First-principles data

| compound | space group | system | theory | remark | result |
|---|---|---|---|---|---|
| Bi<sub>3</sub>SbTe<sub>6</sub> | R-3m | B<sub>Te</sub>, ordered-alloy cell, site 3a, Bi coordination number 6, mean interatomic distance to these Bi atoms 3.26 Å | HSE06 | spin-orbit coupling matters here, and is left out; this method missed its lab check | transition level above valence band (+1/-3) 0.41 eV; transition level below conduction band (+1/-3) 0.31 eV |
| GaSb (F-43m) at a substitutional Sn doping level of 2.7×10²⁰ cm⁻³ (Ga-site dopant fraction x = 1.56%) | - | without spin-orbit coupling, r2SCAN+rVV10 cell size and shape kept as before doping, periodically spaced neutral dopants | LAK on r2SCAN geometries | not checked against measurements; the sampled k-points may miss some valleys | Fermi level above the conduction band edge (undoped host with as many electrons in jellium) 0.348 eV |
| amorphous phase of Hf<sub>2</sub>Si<sub>2</sub>O<sub>5</sub>N<sub>2</sub> | - | one Ar atom | r2SCAN on r2SCAN+rVV10 geometries | not checked against measurements; a learned potential made the glass; in some cells the energy may include a settling of the glass | solution energy at the lowest site (from the free gas, negative if bound, median over 5 cells) 0.46 eV |
| antiferrodistortive SrTiO<sub>3</sub> | - | Ni<sub>Ti</sub>, total magnetic moment 0 μB for q = 0 and 1 μB for q = -1 | r2SCAN | one charge is never the lowest (negative U); depends on the cell's size; may include a distortion of the host itself; such values missed their lab check | relaxation energy (charge 0, from the geometry of charge -1) 0.91 eV; Huang Rhys factor (charge 0, from the geometry of charge -1) 19; effective phonon energy (charge 0, along the 0/-1 configuration coordinate) 39 meV; relaxation energy (charge -1, from the geometry of charge 0) 1.03 eV; Huang Rhys factor (charge -1, from the geometry of charge 0) 20; effective phonon energy (charge -1, along the 0/-1 configuration coordinate) 44 meV |
| the reaction CH3* → CH2* + H* on Co/Si-terminated CoSi2(110) | - | - | optB88-vdW//rev-vdW-DF2 | not checked against measurements | reaction energy (each species adsorbed separately) -0.01 eV |
| w-AlN | - | B<sub>Al</sub>–H<sub>i</sub> center, total magnetic moment 0 μB for q = +1 and 1 μB for q = 0 | r2SCAN | one charge is never the lowest (negative U); such barriers missed their lab check, and real ones can be far lower | classical capture barrier from the configuration-coordinate curves (electron capture at charge +1) 0.10 eV; Marcus capture barrier (electron capture at charge +1) 0.01 eV; classical capture barrier from the configuration-coordinate curves (hole capture at charge 0) 1.25 eV; Marcus capture barrier (hole capture at charge 0) 1.79 eV |
| decomposition of surface-bound N<sub>2</sub>O to surface-bound NO and N on Ir(111) with 2.9 coadsorbed PF<sub>3</sub> per nm² | - | surface cell area 1.03 nm² | rev-vdW-DF2 | the barrier may be too high, as the path starts above the reactants' lowest state; the saddle has no imaginary mode on a rigid slab; an earlier saddle may be higher | N-N distance in the transition state (breaking bond) 2.08 Å; net Bader charge on the adsorbate in the transition state -0.69 e; zero-point correction to the forward barrier -0.02 eV |
| initially bare diamond(100), with symmetric dimers (2×1), after adsorbing 11.9 Cl per nm² | - | reaction HCl(g) → Cl(surface) + 1/2 H2(g), 1.01 nm² cell | rev-vdW-DF2//r2SCAN+rVV10 | r2SCAN+rVV10 missed its lab check on metals; r2SCAN+rVV10's magnetism here may be an artefact | mean reaction energy (from zero up to this coverage) -0.42 eV |